DFT results

OSn2V6 (Fm-3m, cubic) by SG4 => mean atomic volume 13.6 Å³/atom
BaCdRh2 (R-3m, rhombohedral) by HSE06 => mean atomic volume 25.4 Å³/atom